DFT results

crystal  symmetry  case  functional  boron Bader net charge at a total defect charge of -1 [e]  boron Bader net charge at a total defect charge of -2 [e]
zinc-blende GaP  F4̄3m, no. 216  B atom occupying a P lattice site (BP)  r2SCAN  -0.71  -0.73
zinc-blende InP  F-43m  B on P's site  r²SCAN+rVV10  -0.77  -0.80